{"formula": "2.5% compressively strained CN/Ge2/CH3 with a sheet electron concentration of 12×10¹² cm⁻²", "xc": "VASP (PBE, rigid bands)", "Stark shift of the gap [meV]": 0, "gate voltage [V]": -1.79, "capacitance-equivalent thickness [nm]": 1.86}
{"formula": "Cl|Si2|H at −1.5% strain with 8×10¹² holes per cm²", "xc": "VASP (PBE, rigid bands)", "Stark shift of the gap [meV]": 17, "gate voltage [V]": -1.59, "capacitance-equivalent thickness [nm]": 1.58}
{"formula": "Cl/Si3/CH3 at an electron density of 1.2×10¹³ cm⁻²", "xc": "Our DFT code (LDA, rigid bands)", "Stark shift of the gap [meV]": 11, "capacitance-equivalent thickness [nm]": 1.58}
{"formula": "Br|Si1Ge1Si2|CH3 at +1% strain with 19×10¹² electrons per cm²", "xc": "Our DFT code (LDA, rigid bands)", "Stark shift of the gap [meV]": 85, "capacitance-equivalent thickness [nm]": 1.50}